Calculated properties

Formula, Case, Functional, Remark, Calculated mean energy of the lowest minority-spin V d level in the gap (above the valence band edge) [eV], Calculated bottom of the lowest minority-spin V d level in the gap (above the valence band edge) [eV], Calculated top of the lowest minority-spin V d level in the gap (above the valence band edge) [eV], Filling of the lowest minority-spin V d level in the gap [%], Share on V of the lowest minority-spin V d level in the gap [%]
4H-SiC (P63mc) with V on 2.78% of the C sites (1.3×10²¹ cm⁻³), "periodic array of neutral dopants, site beside 4 Si (hexagonal), at the undoped r2SCAN lattice, site symmetry m, no spin-orbit coupling", DFT (r2SCAN), "not checked against measurements; another form is close in energy, and other methods may prefer it", 0.73, 0.54, 1.12, 100, 45